Computed values

| crystal | space group | case | theory | result |
|---|---|---|---|---|
| Sc3ZrGaSi2Te | Cmcm | - | r²SCAN | atomic volume 20.4 Å^3/atom |
| K3GdBr6 | P2_1/c | (101)-oriented surface | r²SCAN | surface formation energy 0.18 J m⁻² |